Calculated properties

[DFT (r2SCAN)] Na₂AgSbS₃ in P2₁/m, monoclinic: density = 3.65 g/cm³, energy above competing phases = 43 meV/atom, cohesive energy = 3.09 eV/atom
[DFT (r2SCAN)] PbBOF3 in P21: density = 6.87 g/cm³, energy above competing phases = 8 meV/atom, cohesive energy = 5.13 eV/atom
[DFT (r2SCAN)] Al4SiC4 in P63mc: density = 3.03 g/cm³, energy above competing phases = 51 meV/atom, cohesive energy = 5.69 eV/atom; vs expt.: density 3.03 g/cm³ (hexagonal)
[optB86b-vdW] tin oxide (SnO) in P2₁/c, monoclinic: density = 5.69 g/cm³, energy above competing phases = 28 meV/atom; vs expt.: SnO (P4/nmm): density 6.45 g/cm³ (given as specific gravity)
[DFT (r2SCAN)] TcRu3B6 in P3m1: density = 8.24 g/cm³, cohesive energy = 6.61 eV/atom, states at Fermi level = 0.197 per eV per atom
[r²SCAN+rVV10] Tl₁₈VO₄(PO₄)₅ in P3, trigonal: density = 7.88 g/cm³, energy above competing phases = 1 meV/atom, cohesive energy = 4.47 eV/atom
[r²SCAN+rVV10] Rb₂GeCl₆ in Fm3̄m, cubic: density = 3.20 g/cm³, energy above competing phases = -52 meV/atom, cohesive energy = 3.22 eV/atom
[DFT-PBEsol] Ce-Rh-In compound CeRhIn in P6̄2m, hexagonal: density = 9.37 g/cm³, states at Fermi level = 1.49 per eV per atom
[optB86b-vdW] LaPd2P2 in I4/mmm: density = 7.85 g/cm³, energy above competing phases = -3 meV/atom, states at Fermi level = 0.30 per eV per atom
[DFT-PBEsol] cesium potassium lanthanum oxide (CsKLa₂O₄) in Pm, monoclinic: density = 5.42 g/cm³
[DFT (r2SCAN)] Na2BeSiO4 in I-4: density = 2.91 g/cm³, energy above competing phases = 10 meV/atom, cohesive energy = 5.42 eV/atom
[DFT (r2SCAN)] C15 CaIr2 in Fd-3m: density = 13.21 g/cm³, energy above competing phases = 21 meV/atom, cohesive energy = 5.97 eV/atom, states at Fermi level = 0.61 per eV per atom
[r²SCAN+rVV10] Ag3TeS3I in R3m: density = 5.37 g/cm³, energy above competing phases = 21 meV/atom, cohesive energy = 2.95 eV/atom
[DFT (r2SCAN)] Ni-Pd-Zn compound Ni₇PdZn₈ in P4/mmm, tetragonal, nonmagnetic calculation: density = 9.09 g/cm³, cohesive energy = 3.31 eV/atom, states at Fermi level = 0.249 per eV per atom
[r²SCAN+rVV10] InSnO₃F in Amm2, orthorhombic: density = 6.50 g/cm³, energy above competing phases = 70 meV/atom, cohesive energy = 4.68 eV/atom
[DFT (r2SCAN)] rubidium gold oxide (RbAuO) in I4/mmm, tetragonal: density = 6.86 g/cm³, energy above competing phases = -78 meV/atom, cohesive energy = 3.27 eV/atom